Calculations on ordered In0.5Al0.5Ge [P4/mmm, tetragonal] with PET-OMAD-S (machine-learned potential) (remark: doubtful: it relaxed to a cell whose proportions differ from the given one's by over 8%) yield a V/N of 19.7 A^3/atom.